First-principles data

Formula	Space group	System	Method	Remark	Result
RhNiGe2(101) surface	Pmn21	slab: large	the study of adsorption in BEEF-vdW (on RPBE's structures)	-	BEEF-vdW ensemble spread of the C* binding energy 0.32 eV; BEEF-vdW uncertainty in the adsorption energy of CH3 0.10 eV; BEEF-vdW error estimate for the adsorption energy of C relative to that of CH3 0.28 eV
Cu3PSe4	I-42m	(111) surface	r2SCAN+rVV10	may be polar	surface energy σ 0.52 J m-2
tungsten sulfoselenide	P-3m1	-	r2SCAN+rVV10	-	mass per unit volume 8.39 g/cm3; decomposition energy ΔE_d (compound minus competing phases) 13 meV/atom; atomization energy per atom 5.48 eV per atom
TaScGe	P4/nmm	-	DFT (r2SCAN)	-	volume 18.9 Å³/atom
NbTaO4F2	Pmmn	-	r2SCAN+rVV10	-	volume 14.9 Å³/atom
Be3AsN	R3c	-	hybrid DFT (HSE06)	-	calculated E_g 1.40 eV
ThCe2O6(110) surface	Immm	-	the study of adsorption in HSE06 (starting from r2SCAN's structures)	-	E_ads of CO (HSE06) -0.20 eV
half-Heusler IrZrAs	F-43m	-	DFT (r2SCAN)	-	mass per unit volume 10.38 g/cm3; decomposition energy ΔE_d (compound minus competing phases) -47 meV/atom; atomization energy per atom 6.28 eV per atom